Compound  Space group  Functional  Remark  Result  experimental value
vanadium dioxide  Pca21  DFT-HSE06  -  largest atomic moment 0.79 μB; magnetisation 0.40 T; lead of parallel spins over the best other order 10 meV per magnetic atom  -
UNb2O8  Cmm2  DFT-r2SCAN  -  volume 16 Å³ per atom  -
Na8V15O27  Cm  r²SCAN+U  the magnetic order is undecided  largest atomic moment 1.53 μB; magnetisation 0.11 T; size of the spin polarisation at Fermi level 68 %; lead of parallel spins over the best other order -33 meV per magnetic atom  -
RaBaPbTeO6  I-4  DFT-HSE06  -  calculated least direct gap 4.13 eV; density 8.02 g/cm³; energy above competing phases 2 meV/atom  -
Li4HgAs2  P63/mmc  DFT-HSE06  -  calculated band gap 0.9 eV  -
ZnNi4Mn7F24  P312  r²SCAN+U  -  formation energy -2.7 eV per atom  -
mazorite (barium phosphate)  -  r²SCAN+rVV10  -  formation energy -3.2 eV per atom  formation enthalpy -992 kcal/mol (298 K)
K3Cu3MnF12  C2/c  DFT-r2SCAN  -  largest atomic moment 3.24 μB; magnetisation 0.00 T; lead of parallel spins over the best other order -33 meV per magnetic atom  -
Ba2Mn3AsP3  Imm2  DFT-r2SCAN  -  largest atomic moment 3.74 μB; magnetisation 0.00 T; lead of parallel spins over the best other order -514 meV per magnetic atom  -
Zr2Fe12Si5  C2  DFT-r2SCAN  -  largest atomic moment 2.84 μB; magnetisation 1.24 T; size of the spin polarisation at Fermi level 13 %; lead of parallel spins over the best other order 41 meV per magnetic atom  -
Li2MnSe2  R-3m  r²SCAN+rVV10  -  calculated least direct gap 2.48 eV  -
Ba2AlMoO6  I4/mmm  r²SCAN+U  -  formation energy -2.9 eV per atom  -